| Formula | Symmetry | Case | Theory | Remark | Result |
|---|---|---|---|---|---|
| t-Te | - | Ni in an interstitial position | r2SCAN+rVV10 | a lower state may be missing | number of unpaired electrons in the +1 charge state 1; number of unpaired electrons in the 0 charge state 0.0; on-site magnetic moment of Ni in the +1 charge state, integrated over the PAW sphere 0.46 Bohr magnetons |
| gas-phase dissociative ionization e⁻ + SiH3(SMe) → SiH2(SMe)⁺ + H + 2 e⁻ | - | - | B2GP-PLYP-D3(BJ)//ωB97X-D3(BJ) | not checked against measurements | 0 K thermochemical threshold energy 10.60 eV |
| β-Si<sub>3</sub>N<sub>4</sub>(0001) surface terminated with 6.0 NH<sub>2</sub> and 6.0 NH per nm² | - | band of the N-H stretch of weakly hydrogen-bonded NH2 bonded to Si (one mode per cell) at the reacting site after the step N-HfCl3* + NH3 → N-HfCl2(NH2)* + HCl (earlier: HfCl4 binds at N-H and loses Cl as HCl), in-plane cell area of 1.5 nm² | rev-vdW-DF2 | such values missed their lab check in r2SCAN+rVV10; the product may have lower forms | harmonic vibrational frequency 3244 cm^-1 |
| beta-Ga2O3 | C2/m | interstitial C, in its lowest form at each charge | HSE06 | not checked against measurements | transition level ε(4+/2+) measured from the VBM 2.29 eV; pressure coefficient of ε(+4/+2) − E<sub>V</sub> -9 meV/GPa; pressure derivative of the (+4/+2) level depth below the conduction-band minimum 55 meV/GPa |
| Al(CH3CH(CH2)CH3)3 adsorbed on Al-terminated θ-CuAl2(001) precovered with 1.6 acac per nm² | - | 1.83 nm² cell, acac: acetylacetonate | optB88-vdW//rev-vdW-DF2 | the same calculation in rev-vdW-DF2 missed its lab check on clean surfaces | adsorption energy, with more negative values meaning stronger binding -1.20 eV |
| gaseous RuH2(PF3)3 | - | name: dihydridotris(trifluorophosphine)ruthenium | ωB97M-V//ωB97X-D3(BJ) | not checked against measurements | ionisation energy (vertical) 9.70 eV; adiabatic ionization energy (rearranged cation) 8.04 eV; electron affinity at the fixed neutral geometry 1.59 eV; adiabatic electron affinity EA_ad 2.23 eV; vertical detachment energy (VDE) of the anion 3.13 eV |
| the aqueous cleavage of the Si-O bond of Si(CH3)(OH)2-OSiH3 (a cluster model of a low-k organosilicate) by NH2O⁻ | - | 3 further explicit waters, etchant at 1 mol/L, associative path | ωB97M-V/SMD//B3LYP-D4 | this method missed its lab check | effective activation Gibbs energy at 25 °C (maximum rise above the lowest preceding minimum, reactants included) 56.0 kJ mol⁻¹; per-bond log10 TST rate (rate in s⁻¹) for 1 M etchant at T = 25 °C 3.0; log10 of the dilute-limit bimolecular TST rate constant per bond in M⁻¹ s⁻¹ at 25 °C 7.4 |
| amorphous oxide with a metal composition of In:Ga:Zn = 2:3:1 | - | O atom (neighbours Ga at 1.86 Å (which has 4 O), In at 2.13 Å (6 O), In at 2.18 Å (5 O); 3.17 Å from the defect) at an O vacancy (charge +1; the missing O was bonded to 1 In, 2 Ga and 1 Zn; nearest metals Ga at 1.8 Å, Ga at 2.3 Å, In at 2.3 Å, Zn at 2.8 Å and Ga at 3.4 Å) | HSE06 on r2SCAN geometries | not checked against measurements; a learned potential made the glass; this form is never the stable one in HSE06 | ¹⁷O isotropic hyperfine coupling constant -24.8 MHz; smallest-magnitude principal component of the oxygen-17 hyperfine interaction -14.9 MHz; ¹⁷O HFC tensor principal value of intermediate magnitude -15.1 MHz; largest-magnitude principal component of the oxygen-17 hyperfine interaction -44.3 MHz |